Calculated properties

Task: estimate the B3LYP-D4/C-PCM result for the first intermediate in the aqueous cleavage of the Si-Si bond of Si(OH)3-SiH3 (a cluster model of silicon) by F⁻ (6 further explicit waters, etchant at 1 mol/L, associative path; at this point: adduct).
Answer: length of the Si–Si bond to the leaving group 2.359 Å, interatomic distance between Si and F in the new bond 1.793 Å and angle subtended at the central atom by the added group and the leaving group 85 °